{"compound": "La2CuGeAl6", "space_group": "P4mm", "method": "HISS", "calculated band gap Eg [eV]": 0.00}